Simulation summary

| formula | symmetry | theory | remark | relative energy vs. the Cmcm polymorph [meV per atom] |
|---|---|---|---|---|
| wolframite-type MgMoO4 | P2/c | HSE06 | doubtful: it includes the strain energy of another functional's geometry | 25.10 |
| cubic NbSi | Fm3̄m, cubic | sX-LDA | doubtful: it includes the strain energy of another functional's geometry | 367.3 |
| cubic ZrSi | F4̄3m, cubic | RPA@r2SCAN | - | 1422 |
| orthorhombic InVO₄ | Pnc2, orthorhombic | PBEsol | - | 54.96 |
| hexagonal ZrSi₂ | P6₂22, hexagonal | MACE-MPA-0 (machine-learned potential) | - | 154.2 |
| hexagonal HfSi | P6₃/mmc, hexagonal | HSE06 | doubtful: it includes the strain energy of another functional's geometry | 685.2 |